DFT results

At the rev-vdW-DF2 level, NiPtPdSi₃ (space group P4mm, no. 99) (at 20 GPa) shows a D(E) averaged from about 0.2 eV below to about 0.2 eV above EF of 0.267 states/eV per atom.

At the WC level, UPt₂ (space group Cmcm, no. 63) shows a D(E) averaged from about 0.2 eV below to about 0.2 eV above EF of 2.197 states/eV per atom, a spin polarization near the Fermi level of 61.31 % and a maximum local spin moment of 1.082 Bohr magnetons.

According to HISS, Ba₃Pd₂P₄ (space group C2/m, no. 12) (remark: doubtful) has a D(E) averaged from about 0.2 eV below to about 0.2 eV above EF of 0.122 states/eV per atom.

According to revTPSS, Lu₃PBi₂ (space group P3̄m1, no. 164) has a D(E) averaged from about 0.2 eV below to about 0.2 eV above EF of 0.228 states/eV per atom.

At the PBEsol level, V7Ru (space group I4/mmm) shows a D(E) averaged from about 0.2 eV below to about 0.2 eV above EF of 1.080 states/eV per atom.

According to HSE03, Pt3Al (space group Cmmm) has a D(E) averaged from about 0.2 eV below to about 0.2 eV above EF of 0.302 states/eV per atom and a mean Fermi speed of 6.430 10⁵ m/s.

At the r2SCAN+D3(BJ)+SOC level, WRu8 (space group I4/mmm) (+3% shear strain between [001] and [110]) shows a D(E) averaged from about 0.2 eV below to about 0.2 eV above EF of 1.046 states/eV per atom.

At the HSE06 level, ordered YSi₀.₅Ge₀.₅ (space group Amm2, no. 38) shows a D(E) averaged from about 0.2 eV below to about 0.2 eV above EF of 0.377 states/eV per atom and a mean Fermi speed of 6.122 10⁵ m/s.

According to PBEsol+D3(BJ), AgAuS2 (space group C2/m) (+2.25% biaxial strain in the (010) plane) has a D(E) averaged from about 0.2 eV below to about 0.2 eV above EF of 0.155 states/eV per atom, a mean Fermi speed of 4.714 10⁵ m/s, an E_strained − E_unstrained of 4.335 meV/atom and a mean biaxial stress (tension positive) of 1.768 GPa.

According to r2SCAN, TaTiMoPd (space group P4mm, no. 99) ([100]–[001] shear strain: +3%) has a D(E) averaged from about 0.2 eV below to about 0.2 eV above EF of 0.727 states/eV per atom, a mean Fermi speed of 3.593 10⁵ m/s, an E_strained − E_unstrained of 2.418 meV/atom and a tangential stress of 1.629 GPa.

At the LDA+U level, GdAu2Li (space group Fm-3m) shows a D(E) averaged from about 0.2 eV below to about 0.2 eV above EF of 0.601 states/eV per atom, a mean Fermi speed of 6.307 10⁵ m/s, a spin polarization near the Fermi level of 0.84 % and a maximum local spin moment of 6.964 Bohr magnetons.

At the PBEsol level, VRh (space group Cmmm) (-0.75% uniaxial strain along [010]) shows a D(E) averaged from about 0.2 eV below to about 0.2 eV above EF of 0.833 states/eV per atom, a mean Fermi speed of 2.748 10⁵ m/s, an E_strained − E_unstrained of 0.582 meV/atom and an applied uniaxial stress (σ > 0 for tension) of -1.683 GPa.

At the WC level, Sr₂AuZn₃ (space group Imm2, no. 44) shows a D(E) averaged from about 0.2 eV below to about 0.2 eV above EF of 0.620 states/eV per atom.

At the r2SCAN level, SrCd2Hg6 (space group Immm) shows a D(E) averaged from about 0.2 eV below to about 0.2 eV above EF of 0.337 states/eV per atom.

According to BEEF-vdW, MnFeIr₂Co₂Ga₂ (space group P4̄m2, no. 115) has a D(E) averaged from about 0.2 eV below to about 0.2 eV above EF of 0.314 states/eV per atom, a spin polarization near the Fermi level of 55.59 % and a maximum local spin moment of 3.249 Bohr magnetons.

At the LDA level, SrCuSb2 (space group P4/nmm) shows a D(E) averaged from about 0.2 eV below to about 0.2 eV above EF of 0.464 states/eV per atom.

According to rSCAN, SrNi₂P₂ (space group I4/mmm, no. 139) (under biaxial strain of +2.4% in the (110) plane, other dimensions fixed) has a D(E) averaged from about 0.2 eV below to about 0.2 eV above EF of 0.608 states/eV per atom.

At the HSE06 level, ordered Sn₀.₅Ge₀.₅AlP₂ (space group Fmm2, no. 42) shows a D(E) averaged from about 0.2 eV below to about 0.2 eV above EF of 0.096 states/eV per atom.

At the SCAN level, BaVNiP₂ (space group I4̄m2, no. 119) (under biaxial strain of +2% in the (001) plane, other dimensions fixed) shows a D(E) averaged from about 0.2 eV below to about 0.2 eV above EF of 0.319 states/eV per atom, a spin polarization near the Fermi level of 58.24 % and a maximum local spin moment of 1.311 Bohr magnetons.

At the rSCAN level, W₃Co₂Cu₃ (space group P6̄2m, no. 189) shows a D(E) averaged from about 0.2 eV below to about 0.2 eV above EF of 0.921 states/eV per atom.

In experiments on unstrained NbB2 (P6/mmm), the Young's modulus is 637 GPa (298 K). According to r2SCAN, NbB₂ (niobium diboride) (space group P6/mmm, no. 191) (in the WB₂ lattice) has a D(E) averaged from about 0.2 eV below to about 0.2 eV above EF of 0.324 states/eV per atom, a mean Fermi speed of 9.018 10⁵ m/s, a VRH shear modulus G of 227.9 GPa, an E_VRH of 565.2 GPa, a C11 of 734.5 GPa and a C12 of 136.9 GPa.

According to PBEsol, PdAuIn3 (space group P2/m) has a D(E) averaged from about 0.2 eV below to about 0.2 eV above EF of 0.269 states/eV per atom.

At the r2SCAN+SOC level, V5WRu4 (space group P4/mmm) shows a D(E) averaged from about 0.2 eV below to about 0.2 eV above EF of 1.159 states/eV per atom.

According to PBEsol, Au₄In (space group I4/m, no. 87) has a D(E) averaged from about 0.2 eV below to about 0.2 eV above EF of 0.294 states/eV per atom, a VRH shear modulus G of 22.03 GPa, an E_VRH of 62.95 GPa, a C11 of 166.8 GPa, a C12 of 130.2 GPa and a C13 of 140.9 GPa.

At the PBEsol level, CuSbAs₂ (space group I4̄2d, no. 122) (biaxially strained by +1.5% in the (001) plane) shows a D(E) averaged from about 0.2 eV below to about 0.2 eV above EF of 0.168 states/eV per atom, an E_strained − E_unstrained of 2.643 meV/atom and a mean biaxial stress (tension positive) of 1.200 GPa.

According to PBEsol, Hf2Cu6C (space group Fm-3m) has a D(E) averaged from about 0.2 eV below to about 0.2 eV above EF of 0.821 states/eV per atom.

According to PBEsol, Co₃Mo₂Al (space group P4/mmm, no. 123) has a D(E) averaged from about 0.2 eV below to about 0.2 eV above EF of 0.486 states/eV per atom, a VRH shear modulus G of 138.3 GPa, an E_VRH of 350.8 GPa, a C11 of 469.2 GPa, a C12 of 120.9 GPa and a C13 of 178.4 GPa.

According to PBEsol, Sc₂TiN₃ (space group P3̄m1, no. 164) (in the Sc₂HfN₃ lattice) has a D(E) averaged from about 0.2 eV below to about 0.2 eV above EF of 0.250 states/eV per atom.

According to OFR2, BiTe (bismuth monotelluride) (space group Fm3̄m, no. 225) has a D(E) averaged from about 0.2 eV below to about 0.2 eV above EF of 0.789 states/eV per atom and a mean Fermi speed of 11.84 10⁵ m/s.

At the r2SCAN+rVV10 level, Ca₃CdO (space group Pm3̄m, no. 221) shows a D(E) averaged from about 0.2 eV below to about 0.2 eV above EF of 0.522 states/eV per atom.

According to LDA, TiTaNiCu₂ (space group P4/nmm, no. 129) (remark: doubtful) has a D(E) averaged from about 0.2 eV below to about 0.2 eV above EF of 0.510 states/eV per atom.

At the LDA level, Ba4AsSe3 (space group Pm-3m) shows a D(E) averaged from about 0.2 eV below to about 0.2 eV above EF of 0.565 states/eV per atom.